Relaxed structures from a DFT study of interstitial Li at the In core of the 30° Shockley partial in InP (F-43m)

They can include metastable forms and reference structures, such as a clean host or a free molecule. Learned potentials proposed many of the starting structures, and made any amorphous part.

The defect in the dipole's cell (In288LiP288, charge +2, net moment 1 μB), relaxed in r2SCAN:
577
Lattice="22.3452 -20.4671 0.9988 21.172 20.4671 -0.9253 0 0 16.707" pbc="T T T"
P 13.007 9.79 -0.401
In 15.437 10.627 -0.275
In 29.906 10.651 -0.334
P 15.469 13.194 -0.253
P 17.895 6.389 -0.223
P 25.141 6.377 -0.186
In 20.313 7.228 -0.185
In 27.541 7.231 -0.241
P 20.286 9.783 -0.203
P 27.513 9.782 -0.249
In 22.698 10.63 -0.197
P 22.701 13.186 -0.16
In 17.897 14.039 -0.174
In 25.107 14.038 -0.194
P 22.808 2.968 -0.1
In 17.968 3.837 -0.15
In 25.206 3.826 -0.12
P 17.967 16.601 -0.084
P 25.132 16.592 -0.112
In 20.395 17.47 -0.059
In 15.86 0.444 0.039
In 22.936 0.417 0.034
Li 33.078 -0.967 0.104
P 13.523 -0.477 0.144
P 18.294 -3.83 0.209
In 20.699 -2.983 0.176
In 13.549 -3.031 0.297
In 27.979 -2.993 0.254
P 30.528 -7.225 0.398
P 32.978 -3.713 0.371
In 11.177 -6.562 0.487
In 32.949 -6.341 0.483
P 11.227 -4.048 0.498
P 8.738 -7.278 0.625
In 6.349 -3.004 0.742
In 35.481 -2.98 0.86
P 6.393 -0.441 0.875
In 4.06 0.471 0.995
P 42.938 -0.436 1.092
In 40.545 0.431 1.149
P 35.519 -0.399 1.215
P 4.408 3.005 1.248
In 6.861 3.834 1.308
P 6.922 6.391 1.425
In 35.931 3.921 1.517
P 9.975 -0.635 1.635
P 35.973 6.46 1.559
In 9.36 7.202 1.621
P 11.893 2.923 1.721
P 33.522 3.166 1.705
In 31.144 7.296 1.712
P 31.132 9.837 1.735
In 11.793 10.668 1.666
In 14.302 3.827 1.848
P 14.245 6.385 1.768
P 28.763 6.394 1.839
P 16.655 9.788 1.825
In 26.31 10.631 1.847
In 28.811 3.842 1.914
P 21.525 6.378 1.911
In 16.669 7.228 1.855
In 23.933 7.227 1.904
P 23.904 9.781 1.889
In 19.076 10.632 1.883
P 19.094 13.192 1.918
P 26.306 13.185 1.88
In 21.51 14.045 1.936
P 31.298 -0.449 1.991
P 19.184 2.977 1.96
P 26.424 2.971 1.971
In 21.594 3.824 1.979
P 21.567 16.604 2.026
In 23.98 17.47 2.001
P 24.172 -0.444 2.123
In 12.245 0.412 2.147
In 19.349 0.429 2.142
In 26.56 0.422 2.098
In 21.938 -16.616 2.248
P 16.949 -0.424 2.19
P 19.524 -17.481 2.292
P 22.004 -14.06 2.336
In 24.423 -13.211 2.343
In 21.993 -6.392 2.344
P 21.926 -3.837 2.268
In 17.102 -2.977 2.303
In 24.334 -2.995 2.28
In 17.209 -13.178 2.398
P 24.444 -10.651 2.375
P 17.203 -10.629 2.428
In 19.613 -9.787 2.378
In 26.864 -9.812 2.422
P 19.583 -7.234 2.361
P 26.854 -7.25 2.391
P 14.709 -3.844 2.411
P 29.226 -3.845 2.368
In 31.637 -2.983 2.432
In 14.753 -6.399 2.45
In 29.273 -6.409 2.471
In 9.963 -3.099 2.48
In 33.504 0.759 2.492
P 31.727 -10.686 2.566
In 12.376 -9.81 2.57
P 12.357 -7.263 2.612
P 34.162 -7.213 2.603
In 7.534 -6.432 2.721
In 36.604 -6.418 2.827
P 7.56 -3.882 2.78
In 7.824 0.432 2.805
P 36.674 -3.852 2.939
In 39.122 -3.008 3.013
P 2.965 -0.437 3.099
P 39.327 -0.452 3.213
In 0.578 0.438 3.152
In 36.942 0.392 3.321
P 8.135 2.931 3.38
P 37.089 2.966 3.562
In 10.593 3.725 3.749
P 10.584 6.31 3.731
In 34.779 7.288 3.668
In 32.375 4.02 3.83
P 32.347 6.537 3.809
In 13 7.212 3.837
P 13.005 9.789 3.773
In 29.926 10.662 3.837
In 27.554 7.243 3.931
P 27.526 9.795 3.926
In 15.433 10.63 3.904
P 15.459 13.196 3.928
P 15.527 2.972 3.974
P 30.045 2.974 3.978
In 17.952 3.819 4.032
P 17.888 6.376 3.955
P 25.153 6.381 3.989
In 20.306 7.224 3.992
P 20.287 9.782 3.972
In 22.7 10.635 3.979
P 22.716 13.194 4.014
In 17.886 14.039 4.008
In 25.126 14.054 3.981
In 30.123 0.406 4.149
P 22.817 2.971 4.075
In 25.214 3.828 4.054
P 17.949 16.599 4.108
P 25.191 16.616 4.061
In 20.372 17.465 4.123
P 27.747 -0.455 4.209
P 20.587 -0.435 4.218
In 15.662 0.428 4.241
In 22.979 0.422 4.207
P 23.128 -17.473 4.333
In 25.552 -16.611 4.341
In 18.32 -16.622 4.39
P 25.627 -14.055 4.436
In 20.8 -13.205 4.43
P 23.207 -7.243 4.44
P 18.319 -3.836 4.384
P 25.562 -3.848 4.385
In 20.719 -2.986 4.353
In 27.975 -3.001 4.434
P 13.223 -0.433 4.372
P 18.388 -14.062 4.472
In 28.053 -13.212 4.504
P 20.812 -10.647 4.464
P 28.089 -10.648 4.521
In 16.006 -9.789 4.528
In 23.227 -9.801 4.46
P 15.976 -7.24 4.521
In 18.379 -6.389 4.453
In 25.624 -6.406 4.468
In 13.476 -2.983 4.478
P 13.604 -10.643 4.625
In 30.516 -9.807 4.635
P 30.53 -7.229 4.575
P 32.989 -3.739 4.558
In 11.114 -6.353 4.674
In 32.948 -6.331 4.668
P 11.058 -3.764 4.691
P 8.734 -7.254 4.8
In 6.435 -2.996 4.909
In 35.452 -2.982 5.025
P 6.733 -0.437 4.998
In 4.288 0.429 5.134
P 42.868 -0.441 5.28
In 40.482 0.433 5.348
In 33.594 0.667 5.274
P 4.444 2.983 5.412
P 35.836 -0.474 5.47
In 6.884 3.816 5.465
P 6.932 6.379 5.587
In 35.963 3.916 5.675
P 35.983 6.456 5.741
In 9.364 7.201 5.79
In 11.794 10.664 5.843
P 11.841 2.889 5.928
P 33.57 3.131 5.89
P 14.229 6.361 5.947
In 31.137 7.311 5.916
P 31.129 9.849 5.922
In 14.272 3.796 6.036
In 28.814 3.837 6.048
P 28.761 6.392 6.013
In 16.657 7.215 6.029
P 16.65 9.777 5.998
In 26.309 10.625 6.022
P 19.191 2.977 6.133
P 26.426 2.97 6.146
P 21.527 6.378 6.085
In 23.935 7.225 6.075
P 23.903 9.778 6.064
In 19.072 10.625 6.057
P 19.096 13.186 6.089
P 26.3 13.178 6.061
In 21.512 14.044 6.107
P 31.464 -0.393 6.227
In 21.599 3.824 6.152
P 21.576 16.604 6.191
In 23.986 17.48 6.158
P 16.971 -0.433 6.287
P 24.17 -0.443 6.317
In 19.364 0.428 6.277
In 26.559 0.42 6.294
In 21.925 -16.612 6.425
P 19.51 -17.479 6.467
P 22 -14.056 6.512
In 24.416 -13.199 6.521
P 19.583 -7.232 6.546
In 21.994 -6.391 6.525
P 14.71 -3.852 6.538
P 21.927 -3.836 6.455
P 29.255 -3.824 6.539
In 17.101 -2.984 6.459
In 24.336 -2.995 6.46
In 17.216 -13.177 6.573
P 17.206 -10.628 6.613
P 24.445 -10.642 6.551
In 19.615 -9.786 6.559
In 26.867 -9.802 6.601
P 26.863 -7.239 6.567
In 14.759 -6.405 6.608
In 29.284 -6.392 6.642
In 31.672 -2.93 6.583
In 12.103 0.405 6.567
P 31.728 -10.689 6.74
In 12.376 -9.813 6.705
P 12.36 -7.268 6.701
P 34.162 -7.223 6.78
In 7.527 -6.447 6.908
In 9.927 -3.098 6.92
In 36.598 -6.415 7.015
P 7.528 -3.901 7
P 36.654 -3.852 7.119
In 39.097 -2.999 7.202
P 2.998 -0.425 7.187
In 7.679 0.448 7.231
In 0.603 0.439 7.27
P 39.323 -0.446 7.452
In 36.954 0.47 7.57
P 8.09 2.966 7.582
P 9.931 -0.626 7.744
P 37.11 3.016 7.753
In 34.768 7.3 7.839
In 10.56 3.743 7.945
P 10.575 6.322 7.91
P 13.007 9.786 7.949
In 32.36 3.929 7.974
P 32.359 6.472 7.979
In 12.996 7.211 8.013
In 29.905 10.653 8.019
P 15.554 2.978 8.146
P 17.894 6.389 8.13
In 27.544 7.225 8.106
P 20.285 9.784 8.149
P 27.514 9.778 8.103
In 15.436 10.624 8.079
P 15.47 13.189 8.101
P 30.008 3.007 8.157
In 17.966 3.838 8.202
In 25.213 3.823 8.228
P 25.143 6.375 8.166
In 20.312 7.229 8.166
In 22.698 10.63 8.154
P 22.701 13.186 8.192
In 17.896 14.036 8.181
In 25.106 14.038 8.158
P 25.131 16.593 8.24
In 30.187 0.468 8.266
P 22.813 2.968 8.253
P 17.969 16.597 8.272
In 20.395 17.469 8.296
P 20.545 -0.429 8.4
P 27.809 -0.438 8.379
In 15.858 0.445 8.392
In 22.948 0.417 8.388
P 23.136 -17.474 8.497
In 25.562 -16.614 8.499
In 20.701 -2.981 8.528
P 13.521 -0.477 8.497
In 18.347 -16.606 8.576
P 25.631 -14.057 8.601
In 20.808 -13.199 8.61
P 20.82 -10.642 8.642
In 23.234 -9.796 8.639
P 23.216 -7.238 8.616
In 18.365 -6.384 8.631
In 25.631 -6.398 8.642
P 18.295 -3.828 8.563
P 25.577 -3.839 8.56
In 13.549 -3.031 8.65
In 27.991 -2.99 8.595
P 18.398 -14.051 8.651
In 28.06 -13.225 8.671
P 28.09 -10.658 8.695
In 15.989 -9.784 8.705
P 15.957 -7.231 8.702
P 30.527 -7.234 8.749
P 32.973 -3.751 8.728
P 13.577 -10.618 8.802
In 30.515 -9.813 8.809
In 11.177 -6.561 8.841
In 32.945 -6.343 8.84
P 11.227 -4.047 8.851
P 8.737 -7.276 8.978
In 6.348 -3.003 9.094
In 35.417 -2.97 9.192
P 6.391 -0.44 9.227
In 4.057 0.47 9.347
P 42.964 -0.44 9.452
In 40.579 0.432 9.513
P 35.661 -0.42 9.61
P 4.406 3.004 9.6
In 6.859 3.832 9.661
P 6.92 6.389 9.777
In 35.968 3.92 9.864
P 35.977 6.458 9.911
P 9.974 -0.634 9.987
In 9.359 7.199 9.974
In 11.796 10.656 10.019
P 11.892 2.923 10.075
P 33.549 3.164 10.08
P 14.244 6.384 10.121
In 31.138 7.307 10.065
P 31.13 9.845 10.091
In 14.301 3.827 10.201
P 28.761 6.396 10.193
In 16.669 7.226 10.208
P 16.655 9.785 10.178
P 23.903 9.782 10.24
In 19.076 10.63 10.236
In 26.309 10.632 10.197
P 26.306 13.186 10.232
P 19.182 2.977 10.312
P 26.423 2.971 10.325
In 21.592 3.825 10.328
In 28.807 3.843 10.252
P 21.523 6.379 10.262
In 23.931 7.228 10.252
P 19.096 13.19 10.271
In 21.511 14.044 10.29
P 31.313 -0.452 10.427
In 26.582 0.422 10.45
P 21.57 16.602 10.38
In 23.982 17.47 10.355
P 16.948 -0.424 10.542
P 24.187 -0.44 10.478
In 12.243 0.412 10.5
In 19.347 0.429 10.492
In 33.549 0.682 10.466
P 19.535 -17.479 10.646
In 21.947 -16.614 10.602
P 21.927 -3.835 10.621
In 24.336 -2.992 10.628
P 22.008 -14.057 10.689
In 17.214 -13.177 10.749
In 24.425 -13.209 10.697
P 24.445 -10.649 10.728
In 19.615 -9.786 10.731
P 19.584 -7.232 10.714
P 26.856 -7.247 10.743
In 21.995 -6.39 10.696
P 29.235 -3.839 10.717
In 17.102 -2.976 10.656
P 17.205 -10.629 10.781
In 26.866 -9.81 10.774
In 14.753 -6.398 10.803
In 29.276 -6.406 10.816
P 14.709 -3.843 10.765
In 9.963 -3.098 10.834
In 31.658 -2.989 10.76
P 31.727 -10.69 10.918
In 12.376 -9.808 10.922
P 12.357 -7.262 10.965
P 34.167 -7.231 10.951
In 7.532 -6.43 11.074
P 7.559 -3.88 11.133
In 36.602 -6.418 11.177
In 7.823 0.432 11.158
P 36.663 -3.851 11.264
In 39.115 -3.016 11.364
P 2.973 -0.438 11.456
In 0.588 0.438 11.515
P 39.371 -0.463 11.582
In 37.011 0.413 11.668
P 8.135 2.931 11.734
P 37.115 2.978 11.92
In 34.781 7.286 12.018
In 10.593 3.724 12.103
P 10.584 6.309 12.086
P 13.006 9.787 12.13
In 32.347 4.022 12.171
P 32.348 6.535 12.155
In 13.001 7.21 12.192
In 29.922 10.668 12.191
P 15.526 2.973 12.327
P 30.023 2.994 12.344
P 17.888 6.376 12.309
P 25.148 6.384 12.34
In 20.306 7.223 12.345
In 27.546 7.25 12.279
P 20.287 9.781 12.326
P 27.523 9.801 12.278
In 15.434 10.628 12.257
In 22.7 10.634 12.332
P 15.462 13.195 12.278
In 25.126 14.053 12.335
P 22.811 2.972 12.425
In 17.952 3.818 12.385
In 25.204 3.832 12.4
P 22.717 13.194 12.368
In 17.889 14.036 12.361
P 25.192 16.615 12.415
In 30.118 0.438 12.513
P 17.951 16.596 12.458
In 20.375 17.463 12.476
P 27.757 -0.452 12.581
P 20.582 -0.436 12.567
In 15.661 0.428 12.593
In 22.971 0.422 12.55
P 23.131 -17.473 12.69
In 18.346 -16.612 12.746
In 25.554 -16.612 12.696
P 18.318 -3.837 12.737
P 25.558 -3.847 12.736
In 20.718 -2.987 12.704
P 13.222 -0.432 12.725
P 18.393 -14.055 12.826
P 25.628 -14.055 12.79
In 20.805 -13.201 12.784
P 20.814 -10.644 12.818
In 23.229 -9.799 12.813
P 23.207 -7.241 12.793
In 18.378 -6.39 12.805
In 25.624 -6.406 12.819
In 13.476 -2.982 12.831
In 27.969 -3.003 12.77
In 28.053 -13.214 12.857
P 28.088 -10.65 12.874
In 16.005 -9.79 12.881
P 15.976 -7.242 12.874
P 30.527 -7.234 12.924
P 32.991 -3.767 12.892
P 13.603 -10.645 12.977
In 30.515 -9.813 12.986
In 11.114 -6.352 13.027
In 32.95 -6.36 13.01
P 11.058 -3.763 13.044
P 8.732 -7.249 13.154
In 6.435 -2.996 13.263
In 35.449 -3.004 13.352
P 6.737 -0.437 13.353
In 4.293 0.43 13.492
P 42.876 -0.443 13.643
In 33.569 0.695 13.595
In 40.494 0.436 13.717
P 35.791 -0.47 13.76
P 4.446 2.984 13.768
In 6.885 3.817 13.82
P 6.933 6.38 13.941
In 35.975 3.917 14.023
P 35.978 6.455 14.094
In 9.364 7.202 14.144
P 33.564 3.137 14.213
In 11.795 10.663 14.199
P 11.841 2.889 14.282
P 14.23 6.361 14.303
In 31.133 7.314 14.264
P 31.128 9.85 14.271
In 14.273 3.796 14.39
In 28.783 3.861 14.405
P 21.526 6.378 14.438
P 28.752 6.409 14.364
In 16.658 7.215 14.384
In 23.933 7.226 14.429
P 16.651 9.777 14.352
P 23.902 9.779 14.418
In 19.073 10.624 14.412
In 26.308 10.626 14.376
P 19.098 13.185 14.444
P 26.3 13.178 14.416
P 19.189 2.977 14.486
P 26.406 2.974 14.496
In 21.597 3.824 14.505
In 21.514 14.043 14.461
P 21.576 16.602 14.545
In 23.988 17.479 14.512
P 16.968 -0.434 14.639
P 31.49 -0.419 14.622
In 19.361 0.427 14.628
In 26.524 0.425 14.638
P 24.146 -0.447 14.664
P 19.516 -17.478 14.829
In 21.931 -16.612 14.784
P 21.923 -3.839 14.808
In 17.101 -2.985 14.812
In 24.331 -2.997 14.812
P 22.001 -14.056 14.867
In 17.215 -13.178 14.928
In 24.417 -13.201 14.875
P 24.443 -10.643 14.905
In 19.613 -9.788 14.912
P 19.58 -7.234 14.899
P 26.856 -7.245 14.921
In 21.991 -6.394 14.878
P 14.709 -3.853 14.891
P 29.218 -3.841 14.89
In 31.626 -3.007 14.879
In 12.104 0.405 14.921
P 17.203 -10.629 14.966
In 26.865 -9.807 14.954
In 14.758 -6.406 14.961
In 29.278 -6.411 14.993
P 31.729 -10.687 15.093
In 12.375 -9.813 15.058
P 12.36 -7.269 15.054
P 34.166 -7.219 15.133
In 7.527 -6.446 15.264
In 9.928 -3.098 15.274
In 36.604 -6.415 15.363
P 7.529 -3.9 15.354
P 36.657 -3.846 15.459
In 39.102 -2.999 15.549
P 3 -0.426 15.544
In 0.607 0.438 15.63
In 7.682 0.449 15.586
P 39.27 -0.439 15.791
In 36.89 0.474 15.923
P 8.091 2.968 15.937
P 9.933 -0.625 16.099
P 37.091 3.017 16.113
In 34.763 7.297 16.196
In 10.562 3.744 16.299
In 32.342 3.919 16.327
P 10.576 6.324 16.264
P 32.354 6.463 16.318
In 12.997 7.214 16.369
P 15.556 2.978 16.5
P 29.982 3.019 16.496
In 30.103 0.488 16.619
P 27.757 -0.449 16.717
P 20.536 -0.432 16.753
P 23.139 -17.474 16.856
In 18.335 -16.609 16.931
In 25.565 -16.613 16.855
P 25.568 -3.844 16.914
P 18.392 -14.054 17.006
P 25.633 -14.056 16.955
In 20.804 -13.201 16.964
In 28.062 -13.223 17.025
P 28.092 -10.655 17.049
P 20.817 -10.645 16.996
In 23.231 -9.799 16.993
P 23.212 -7.242 16.97
In 18.363 -6.386 16.985
In 25.627 -6.403 16.998
In 15.987 -9.786 17.059
P 15.955 -7.233 17.056
P 13.574 -10.62 17.154
In 30.519 -9.809 17.163
